Crystal & System & Theory & Remark & Initial-state chemical shift of the In 1s binding energy from its mean in the defect-free film [eV] & Initial-state contribution to the In 1s binding energy shift, referenced to the same atom with no defect present [eV] \\
\hline
amorphous InGaZnO₄ cooled from the melt at 3 K/ps & In atom (bonded to 5 O and 1 H; to 6 O without the defect; 1.99 Å from the defect) at an O vacancy holding two H (charge +2; as one H on metal and a hydroxyl; the missing O was bonded to 3 In and 1 Zn; nearest metals In at 2.1 Å, In at 2.1 Å, In at 2.6 Å, Zn at 2.7 Å and Ga at 3.2 Å) & r²SCAN & not checked against measurements; a learned potential made the glass; without the cell's charged background, about 0.2 eV higher per unit of positive charge; with the core hole its sign may differ & -0.02 & 0.47 \\